At the HSE06 level, trigonal In2GaPAs2 (space group P3m1) shows a calculated electronic band gap of 0.71 eV.